Within r2SCAN, KBe2BO3F2 [R32] is found to have an average Bader volume per K atom of 20.1 Å³, an average Bader volume per Be atom of 1.3 Å³, an average Bader volume per B atom of 1.7 Å³, an average Bader volume per O atom of 15.2 Å³ and an average Bader volume per F atom of 17.2 Å³.
Within r2SCAN, Pd2Y2O7 [Fd-3m] is found to have an average Bader volume per Y atom of 11.9 Å³, an average Bader volume per Pd atom of 11.4 Å³ and an average Bader volume per O atom of 12.0 Å³.
Within r2SCAN, Ba2HfTcO6 [Fm-3m] is found to have an average Bader volume per Ba atom of 21.4 Å³, an average Bader volume per Hf atom of 9.8 Å³, an average Bader volume per Tc atom of 10.4 Å³ and an average Bader volume per O atom of 12.6 Å³.
Within r2SCAN, CoMn2Ti [F-43m] is found to have an average Bader volume per Ti atom of 10.2 Å³, an average Bader volume per Mn atom of 13.8 Å³ and an average Bader volume per Co atom of 16.0 Å³.
Within r2SCAN, Cu4Ni15Nb [P4/mmm] is found to have an average Bader volume per Nb atom of 11.8 Å³, an average Bader volume per Ni atom of 11.0 Å³ and an average Bader volume per Cu atom of 10.6 Å³.
Within r2SCAN, Mg3B2O6 [R-3c] is found to have an average Bader volume per Mg atom of 5.0 Å³, an average Bader volume per B atom of 1.4 Å³ and an average Bader volume per O atom of 13.9 Å³.
Ba2Ni3Ga5 [Ibam] was studied in r2SCAN, where its average Bader volume per Ba atom equals 25.5 Å³, its average Bader volume per Ni atom equals 18.0 Å³ and its average Bader volume per Ga atom equals 19.6 Å³.
Within r2SCAN, Ca10P6O24Te [P-3] is found to have an average Bader volume per Ca atom of 12.2 Å³, an average Bader volume per P atom of 2.7 Å³, an average Bader volume per O atom of 15.0 Å³ and an average Bader volume per Te atom of 44.4 Å³.
Within r2SCAN, baddeleyite-type HfO2 is found to have an average Bader volume per Hf atom of 9.8 Å³ and an average Bader volume per O atom of 12.4 Å³.
Within r2SCAN, NiWB2 [Pnma] is found to have an average Bader volume per W atom of 12.2 Å³, an average Bader volume per Ni atom of 9.5 Å³ and an average Bader volume per B atom of 7.3 Å³.
Within r²SCAN+rVV10, C12H8MnN10 [P-1] is found to have an average Bader volume per Mn atom of 9.9 Å³, an average Bader volume per C atom of 9.4 Å³, an average Bader volume per N atom of 16.8 Å³ and an average Bader volume per H atom of 6.0 Å³.
WCs2O4 [C2/m] was studied in r2SCAN, where its average Bader volume per Cs atom equals 35.8 Å³, its average Bader volume per W atom equals 12.3 Å³ and its average Bader volume per O atom equals 19.8 Å³.
Na5NpO6 [C2/m] was studied in r2SCAN, where its average Bader volume per Na atom equals 8.1 Å³, its average Bader volume per Np atom equals 13.2 Å³ and its average Bader volume per O atom equals 16.7 Å³.
Na2RbBO3 [Pmmn] was studied in r2SCAN, where its average Bader volume per Rb atom equals 24.4 Å³, its average Bader volume per Na atom equals 8.2 Å³, its average Bader volume per B atom equals 1.6 Å³ and its average Bader volume per O atom equals 17.6 Å³.
Within r2SCAN, YKP4O12 [C2/c] is found to have an average Bader volume per K atom of 20.6 Å³, an average Bader volume per Y atom of 12.1 Å³, an average Bader volume per P atom of 2.8 Å³ and an average Bader volume per O atom of 15.9 Å³.
Within r2SCAN, Zr2CuGe4 [Cmcm] is found to have an average Bader volume per Zr atom of 14.4 Å³, an average Bader volume per Cu atom of 12.8 Å³ and an average Bader volume per Ge atom of 19.8 Å³.
Within r2SCAN, Ba2Ir4Sn3Sb [P-4m2] is found to have an average Bader volume per Ba atom of 24.3 Å³, an average Bader volume per Ir atom of 25.6 Å³, an average Bader volume per Sn atom of 19.9 Å³ and an average Bader volume per Sb atom of 21.6 Å³.
NpPdKTe3 [P2_1/m] was studied in r²SCAN+rVV10, where its average Bader volume per K atom equals 21.9 Å³, its average Bader volume per Pd atom equals 21.1 Å³, its average Bader volume per Np atom equals 22.4 Å³ and its average Bader volume per Te atom equals 42.7 Å³.
V2O9Se2 [P2_1/c] was studied in r2SCAN, where its average Bader volume per V atom equals 6.8 Å³, its average Bader volume per Se atom equals 14.9 Å³ and its average Bader volume per O atom equals 14.4 Å³.
Within r²SCAN+U, Mg2NiTa2O8 [C2/c] is found to have an average Bader volume per Mg atom of 4.7 Å³, an average Bader volume per Ni atom of 8.9 Å³, an average Bader volume per Ta atom of 9.3 Å³ and an average Bader volume per O atom of 13.2 Å³.
rock-salt TaC [Fm-3m] was studied in r2SCAN, where its average Bader volume per Ta atom equals 10.7 Å³ and its average Bader volume per C atom equals 11.5 Å³.
Within r²SCAN+U, CoYSrO4 [P1] is found to have an average Bader volume per Sr atom of 15.0 Å³, an average Bader volume per Y atom of 12.7 Å³, an average Bader volume per Co atom of 7.0 Å³ and an average Bader volume per O atom of 12.1 Å³.
MnInBr3 [Pnma] was studied in r²SCAN+U+rVV10, where its average Bader volume per Mn atom equals 12.3 Å³, its average Bader volume per In atom equals 28.9 Å³ and its average Bader volume per Br atom equals 33.4 Å³.
Within r²SCAN+rVV10, AlLa4SbN [Cmcm] is found to have an average Bader volume per La atom of 25.5 Å³, an average Bader volume per Al atom of 42.2 Å³, an average Bader volume per Sb atom of 45.1 Å³ and an average Bader volume per N atom of 14.9 Å³.